Calculations on orthorhombic AlBr4Li (100) (Cmmm) (16.8 Å film) with HSE06@PBE yield an electron affinity of 4.98 eV.
Calculations on a sheet of Ga4Se3S (Cm) (1 layer) with PBEsol+D3+SOC (remark: doubtful) yield an electron affinity of 3.79 eV.
With AM05, we obtain for trigonal GaIn2Sb3 (11-20) (P3m1) (4.5 Å film) an electron affinity of 3.54 eV.
Calculations on tetragonal Bi2O2Se (101) (I4/mmm) (3.7 Å film) with DFT (PBE) yield an electron affinity of 3.45 eV.
Calculations on an atomically thin sheet of ε-GaSe (4 layers) with PBE+D3(BJ) yield an electron affinity of 4.08 eV. In the lab, GaSe (phase not stated) shows an electron affinity of 3.35 eV.
Calculations on an atomically thin sheet of rhombohedral Bi2GeTe4 (R-3m) (1 layer) with PW91 yield an electron affinity of 4.22 eV.
Calculations on monoclinic ordered Ge0.4Si0.6 (001) (C2/m) (5.3 Å film, hydrogen-capped) with DFT (PBEsol) yield an electron affinity of 3.12 eV.
With DFT (PBE), we obtain for monoclinic Cd5HgSe3Te3 (010) (Cm) (20.0 Å film) an electron affinity of 4.59 eV.
Calculations on an atomically thin sheet of monoclinic Br3Sb (C2/m) (4 layers) with PBE+D3 yield an electron affinity of 4.26 eV.
Calculations on an atomically thin sheet of rhombohedral Bi2SeTe2 (R-3m) (1 layer) with DFT (LDA) yield an electron affinity of 4.67 eV.
With PBE0@PBE, we obtain for orthorhombic ordered Sn0.5Si0.5O2 (110) (C2221) (5.1 Å film) an electron affinity of 4.78 eV.
Calculations on a sheet of W2Mo2S7Se (Pm) (2 layers) with PBE0@PBE (remark: doubtful) yield an electron affinity of 3.21 eV.
Calculations on monoclinic Ba2LaNbO6 (010) (C2/m) (12.3 Å film) with hybrid DFT (HSE06) yield an electron affinity of 2.24 eV.
Calculations on trigonal ordered Mg0.5Zn0.5O (11-20) (P3m1) (8.2 Å film) with DFT (PBE) yield an electron affinity of 3.18 eV.
With DFT (PBEsol), we obtain for rhombohedral Cd2Pb2S5Sn (11-20) (R3m) (8.0 Å film) an electron affinity of 3.52 eV.
With DFT (PBE), we obtain for trigonal CdSn2Te3 (10-10) (P-3m1) (7.8 Å film) an electron affinity of 4.09 eV.
Calculations on alpha-quartz O2Si (0001) (P3221) (9.1 Å film) with PBE0@PBE yield an electron affinity of 3.64 eV. When O2Si (amorphous) is measured, the electron affinity is 0.9 eV (298 K).
Calculations on tetragonal ordered PbSe0.5Te0.5 (110) (P4mm) (9.5 Å film) with DFT (PBEsol) yield an electron affinity of 4.09 eV.
Calculations on the (11-20) surface of BAlN2 (P3m1) (8.6 Å film) with hybrid DFT (HSE06) yield an electron affinity of 2.10 eV.
Calculations on an atomically thin sheet of trigonal ordered In0.5Ga0.5S (P3m1) (2 layers) with HSE06@PBE yield an electron affinity of 4.39 eV.
Calculations on the (100) surface of Ga5P4Sb (I-4m2) (7.9 Å film) with DFT (LDA) yield an electron affinity of 4.21 eV.
With DFT (LDA), we obtain for an atomically thin sheet of MoTe2 an electron affinity of 3.90 eV.
With optB88-vdW, we obtain for trigonal As2Ga3Sb (11-20) (P3m1) (4.1 Å film) an electron affinity of 3.91 eV.
Calculations on a sheet of Pb3SnI8 (P2/m) (1 layer) with DFT (LDA) yield an electron affinity of 4.14 eV.
With DFT (PBEsol), we obtain for the (11-20) surface of Ag2LiCl2Br (P3m1) (7.7 Å film) an electron affinity of 4.07 eV.
Calculations on the (10-10) surface of Al2S3 (R-3c) (3.5 Å film) with DFT (PBEsol) yield an electron affinity of 3.42 eV.
With DFT (PBE), we obtain for the (001) surface of rutile HfO2 (P42/mnm) (8.0 Å film) an electron affinity of 1.84 eV. Experiment gives HfO2 (phase not stated) an electron affinity of 2.5 eV.
With PBE+D3, we obtain for an atomically thin sheet of matlockite-type BiIO (3 layers) an electron affinity of 4.67 eV.
Calculations on the (11-20) surface of MgGeN2 (P3m1) (16.0 Å film) with DFT (PBE) yield an electron affinity of 3.98 eV.
Calculations on an atomically thin sheet of ordered GaSe0.5S0.5 with DFT (LDA) (remark: doubtful) yield an electron affinity of 4.31 eV.
With DFT (PBE), we obtain for monoclinic Cl4I2Li3Na3 (110) (P2/m) (3.5 Å film) an electron affinity of 2.12 eV.
Calculations on the (100) surface of Sc2GaAl3N6 (C2/m) (13.6 Å film) with HSE03 yield an electron affinity of 2.72 eV.